When CsO$_{4}$SrV (P2$_{1}$/m, No. 11) is calculated with r2SCAN, the quadrupole coupling size (Sr) is 31.0 MHz, the highest NQR line (Sr) is 5.10 MHz, the field gradient Vzz (V) is -3.03 ×10²¹ V/m², the field gradient's asymmetry (V) is 0.11, the quadrupole coupling size (V) is 3.81 MHz and the highest NQR line (V) is 0.815 MHz.
When BaMg(SeO4)2 (R-3) is calculated with r2SCAN, the field gradient Vzz (Ba) is 6.52 ×10²¹ V/m², the field gradient's asymmetry (Ba) is 0.00, the quadrupole coupling size (Ba) is 37.2 MHz, the highest NQR line (Ba) is 18.6 MHz, the field gradient Vzz (Mg) is -0.163 ×10²¹ V/m² and the field gradient's asymmetry (Mg) is 0.00.
We ran r2SCAN on Cs$_{2}$GaO$_{3}$Rb (C2/m, No. 12) and found that its gap slope with pressure is 149 meV/GPa, its theoretical gap slope with log volume is -5.01 eV, its theoretical least direct gap slope with log volume is -5.01 eV and its hydrostatic bulk modulus is 33.5 GPa.
When F$_{8}$K$_{3}$Rb$_{4}$ (C2/m, No. 12) is calculated with HSE06, the theoretical band gap is 0.0 eV.
We ran r²SCAN+rVV10 on F$_{5}$Sb (I4/m, No. 87) and found that its field gradient Vzz (Sb) is 34.8 ×10²¹ V/m², its field gradient's asymmetry (Sb) is 0.00, its quadrupole coupling size (Sb) is 457 MHz and its highest NQR line (Sb) is 137 MHz.
When Br$_{6}$HgIn$_{2}$Na$_{2}$ (C2/m, No. 12) is calculated with r²SCAN+rVV10, the electron effective mass is 0.60 m_e.
When La9Co2In3 (P-3m1) is calculated with r2SCAN (remark: metallic, and in good metals electrons carry most of the heat), the bulk over shear modulus is 1.78, the longitudinal sound speed is 3.20 km/s, the transverse sound speed is 1.81 km/s, the mean sound speed is 2.02 km/s, the Debye temperature is 191 K and the minimum lattice thermal conductivity is 0.38 W/(m K).
We ran r²SCAN+rVV10 shifted to the HSE06 gap on Br$_{6}$IK (P1, No. 1) and found that its theoretical onset above band gap is 0.40 eV, its onset of direct absorption at 10 per μm is 3.06 eV, its direct absorption at 589 nm is 0.00 per μm and its efficiency of an ideal solar cell 0.5 μm thick by direct absorption is 8.4 %.
We ran HSE06 on InO$_{8}$P$_{2}$Sc (I$\bar{4}$m2, No. 119) and found that its theoretical band gap is 6.0 eV.
When C$_{17}$H$_{13}$ClCuN$_{4}$O$_{4}$ (P$\bar{1}$, No. 2) is calculated with r²SCAN+rVV10, the magnetisation is 0.029 T.
When Cs3Ag2HgCl9 (P-3m1) is calculated with r²SCAN+rVV10, the absorption of a small sphere in water (400 to 700 nm) is 4.9 μm²/μm³ and the absorption of a small sphere in water (700 to 1350 nm) is 33 μm²/μm³.
We ran r²SCAN+rVV10 on Mn3AlTe6 (Pm) and found that its elastic constant (C44) is 7.8 GPa, its elastic constant (C55) is 4.5 GPa, its elastic constant (C66) is 18.4 GPa, its elastic constant (C15) is -0.9 GPa, its elastic constant (C25) is -1.1 GPa and its elastic constant (C35) is -3.5 GPa.
We ran r2SCAN on Cu$_{2}$PdSe$_{4}$ (Imma, No. 74) and found that its resistivity times mean free path along worst axis is 26.0 ×10⁻¹⁶ Ω m².
When La6NiIr2Pt (R3) is calculated with r2SCAN, the volume is 30 Å³/atom.
We ran r2SCAN on Ga$_{3}$MgPd$_{4}$ (R$\bar{3}$m, No. 166) and found that its reflectance (450 nm) is 37 %, its reflectance (550 nm) is 40 %, its reflectance (633 nm) is 72 % and its reflectance (650 nm) is 78 %.
We ran r2SCAN on Hf$_{2}$OZr$_{2}$ (P4/mmm, No. 123) and found that its interband ε2 (3 eV) is 13 and its interband ε2 (5 eV) is 8.0.
When Mg$_{2}$Pd$_{3}$Zr (P4/mmm, No. 123) is calculated with r2SCAN, the mean Bader charge (Mg) is 1.58 e, the mean Bader charge (Zr) is 1.43 e and the mean Bader charge (Pd) is -1.53 e.
We ran r2SCAN on Ca2AuZn (Amm2) and found that its states at Fermi level with spin-orbit coupling is 0.60 per eV per atom.
We ran r²SCAN+rVV10 on As$_{4}$IKO$_{6}$ (P6/mmm, No. 191) and found that its hydrostatic bulk modulus is 30.2 GPa.
We ran HSE06 on GeS$_{3}$Ta (Pnma, No. 62) and found that its theoretical band gap is 0.0 eV.
When Cl$_{8}$Fe$_{2}$Zn (C2/m, No. 12) is calculated with HSE06, the theoretical band gap is 3.4 eV.
We ran r²SCAN+rVV10 shifted to the HSE06 gap on Br$_{3}$NPuY (C2/m, No. 12) and found that its refractive index at long wavelengths is 2.10, its electronic permittivity is 4.41, its refractive index at 589 nm is 2.21, its birefringence at long wavelengths is 0.110, its birefringence at 589 nm is 0.223 and its onset of direct absorption at 1 per μm is 2.39 eV.
When La$_{2}$Sn$_{2}$Zn (C2/m, No. 12) is calculated with r2SCAN, the mean Bader basin volume (La) is 25.4 Å³, the mean Bader basin volume (Zn) is 22.8 Å³ and the mean Bader basin volume (Sn) is 34.6 Å³.
We ran r2SCAN on SrAuSn3 (Cmmm) and found that its unscreened plasma energy of free electrons is 4.23 eV, its least unscreened plasma energy over polarisations is 2.45 eV, its lowest plasmon is 11.96 eV, its plasmonic quality −ε1/ε2 at 633 nm is 0.18, its sunlight absorbed by an opaque piece is 37 % and its daylight through a 10 nm film is 25 %.
We ran r²SCAN+rVV10 on C$_{13}$H$_{18}$BF$_{4}$NO$_{2}$ (P2$_{1}$, No. 4) and found that its electron mass (along a) is 1.2 m_e and its electron mass (along b) is 15 m_e.
When CuGaCrO4 (P4122) is calculated with r²SCAN+U, the formation energy is -1.8 eV/atom.
We ran r²SCAN+U+rVV10 on Cl$_{8}$H$_{2}$TlW (P$\bar{1}$, No. 2) and found that its sizes of spin moments (with spin-orbit coupling, W) is 0.61 μB and its net spin moment (with spin-orbit coupling) is 0.97 μB per formula unit.
When ScNi9Sn2 (P4/mmm) is calculated with r2SCAN, the states at Fermi level with spin-orbit coupling is 0.60 per eV per atom.
When Al$_{2}$Si$_{3}$Sr$_{2}$ (C2/m, No. 12) is calculated with r2SCAN, the bulk modulus is 54 GPa.
When Ag$_{3}$Ca$_{4}$Cu (Pmm2, No. 25) is calculated with r2SCAN, the nearest neighbours (Cu–Ag) is 2.68 Å, the nearest neighbours (Ag–Ag) is 2.81 Å, the nearest neighbours (Ca–Cu) is 3.05 Å and the nearest neighbours (Ca–Ag) is 3.07 Å.
When Ba$_{2}$CrO$_{6}$Ti (I4/mmm, No. 139) is calculated with r²SCAN+U, the nearest neighbours (Cr–O) is 1.93 Å, the nearest neighbours (Ti–O) is 1.97 Å and the nearest neighbours (Ba–O) is 2.79 Å.
We ran r2SCAN on Y6PtCu2 (Immm) and found that its mean Bader basin volume (Y) is 21.3 Å³, its mean Bader basin volume (Pt) is 41.8 Å³ and its mean Bader basin volume (Cu) is 26.8 Å³.